{"formula": "rutile tin(IV) oxide", "sg": "P42/mnm", "case": "Mg at an interstitial site (Mg_{i}), charge +2", "xc": "HSE06 (partly with r²SCAN force constants) + T-matrix", "remark": "not checked against measurements; the defect's scattering is probably a little low; a charged defect's resonance can depend on the cell's size", "lowest resonant phonon-scattering frequency (sharp or broad, from the scattering phase shifts) [THz]": 3.0}
{"formula": "bare (0001)-oriented Ru", "case": "band of the antisymmetric C-H stretch of CH3 bonded to three Ru (2 modes per cell) at the reacting site after the step GaMe3 → GaMe2* + Me*, 1.0 nm² cell", "xc": "rev-vdW-DF2", "remark": "such values missed their lab check in r2SCAN+rVV10; the product may have lower forms", "harmonic wavenumber (intensity-weighted mean) [cm-1]": 2763}
{"formula": "β-gallium sesquioxide", "sg": "C2/m", "case": "Fe–C complex (FeGa–CO), charge +1, spin 2, on the Ga site with 6 O at a mean 2.00 Å and the O site with 3 Ga at a mean 1.87 Å, about Cs symmetry, nucleus: Ga with 3 O at 1.83 to 1.90 Å and 1 C at 1.99 Å, 3.32 Å from the atom with the most spin, mean of 2 alike", "xc": "DD-PBE0 on HSE06 geometries", "remark": "may be spin-contaminated; the isotropic part lacks core polarization", "isotropic ⁶⁹Ga hyperfine coupling a [MHz]": 11.0, "axial ⁶⁹Ga hyperfine coupling b (A∥ = a + 2b) [MHz]": -1.88}
{"formula": "a-InGaZnO (In:Ga:Zn = 2:3:1)", "case": "O atom (bonded to 3 Ga; 3.49 Å from the defect) at an O vacancy holding two H (charge 0; as two H on metals; the missing O was bonded to 1 In, 2 Ga and 1 Zn; nearest metals Ga at 2.0 Å, Ga at 2.2 Å, In at 2.3 Å, Zn at 2.8 Å and Ga at 3.4 Å)", "xc": "LAK on r²SCAN geometries", "remark": "such values missed their lab check; a learned potential made the glass", "quadrupole coupling C_Q of ¹⁷O [MHz]": 4.47}
{"formula": "InGaZnO4 (amorphous)", "case": "In atom (neighbours O at 2.15, 2.17, 2.19, 2.40 and 2.59 Å; H at 1.71 Å; nearest metal Zn at 3.00 Å; 1.71 Å from the defect) at an O vacancy holding one H (charge -1; as H on metal; the missing O was bonded to 1 In and 2 Ga; nearest metals Ga at 1.7 Å, Ga at 1.8 Å, In at 2.4 Å, Zn at 2.8 Å and Zn at 3.2 Å)", "xc": "LAK ΔSCF on r²SCAN geometries", "remark": "not checked against measurements; a learned potential made the glass; metals trap two of the electrons, and in HSE06 such forms are almost never as stable as charge +1; without the cell's charged background, about 0.2 eV higher per unit of positive charge", "core-level In 3d binding-energy shift (relative to its element's mean in the defect-free film) [eV]": -0.22}
{"formula": "Ti-doped wurtzite ZnO with Ti on 4.17% of cation sites and charge-compensating vacancies on 4.17% of cation sites", "case": "stress-free, one quasi-random Zn44Ti2O48 cell, uniform polarization reversal through the layered hexagonal structure", "xc": "HSE06 on r²SCAN+rVV10 geometries", "computed band gap (at the transition state) [eV]": 2.86}
{"formula": "two-dimensional TiOF2 monolayer with the NbOI2-type lattice", "case": "in a form with the cell's two metals shifted opposite ways, on its own relaxed lattice", "xc": "r2SCAN meta-GGA", "remark": "not checked against measurements; the polar form is unstable", "energy relative to the polar form [meV per 8-atom cell]": -47.22}
{"formula": "antipolar orthorhombic (Pbca) ZrO2 with Tb on 6.25% of the cation sites and compensating vacancies on 1.56% of the O sites", "case": "stress-free, one quasi-random Zr30Tb2O63 cell", "xc": "DFT-LDA", "remark": "not checked against measurements", "shortest edge of the pseudocubic cell [Å]": 5.005, "middle edge of the pseudocubic cell [Å]": 5.061, "longest edge of the pseudocubic cell [Å]": 5.223}
{"formula": "amorphous indium-zinc oxide (1:2 In:Zn)", "case": "Zn atom (bonded to 4 O; 2.98 Å from the defect) at an O vacancy holding one H (charge -1; as H on metal; the missing O was bonded to 2 In and 2 Zn; nearest metals Zn at 1.9 Å, In at 1.9 Å, Zn at 2.4 Å, In at 2.6 Å and Zn at 3.0 Å)", "xc": "r2SCAN meta-GGA", "remark": "not checked against measurements; a learned potential made the glass; it may ionize in a larger cell; metals trap two of the electrons, and in HSE06 such forms are almost never as stable as charge +1; without the cell's charged background, about 0.2 eV higher per unit of positive charge; with the core hole its sign may differ", "initial-state Zn 1s binding-energy shift (relative to its element's mean in the defect-free film) [eV]": 0.12, "initial-state Zn 1s binding-energy shift (relative to the same atom without the defect) [eV]": 0.11}
{"formula": "hydroxylated (111)-oriented slab of bixbyite In2O3 with 3.4 bridged OH groups per nm²", "case": "C atom (in C6H18N3Sn; bonded to 3 H and N; one of 6 alike) of the adsorbed product of the step O-H* + Sn(NMe2)4 → O-Sn(NMe2)3* + HNMe2, coverage 0.56 per nm²", "xc": "HSE06 ΔSCF on r²SCAN+rVV10 geometries", "remark": "not checked against measurements; the product may have lower forms", "core-level C 1s binding-energy shift (relative to C bonded to 3 H and N in gaseous Sn(NMe2)4) [eV]": -0.91}
{"formula": "tetragonal germanium(IV) oxide", "case": "vacancy–Ga complex (VO–GaGe), charge -1, atom: O with 2 Ge at 1.86 to 1.87 Å and 1 Ga at 1.91 Å, 1.9 Å from the defect", "xc": "HSE06 ΔSCF on r²SCAN geometries", "remark": "such values missed their lab check", "core-level O 1s binding-energy shift (relative to the perfect crystal) [eV]": -0.60}
{"formula": "H-passivated Si(100)-2×1 surface made up of H–Si–Si–H dimers", "case": "loss peak (mostly the Si-H stretch of SiH bonded to three Si) in the infrared difference spectrum (after less before, reacting groups only, field normal to the surface, 20 cm-1 line width) of the step Si-H* + CoCp2 → Si-C5H5* + CoH(C5H5), 1.2 nm² cell", "xc": "r²SCAN+rVV10", "remark": "the product may have lower forms", "harmonic wavenumber [cm-1]": 2158}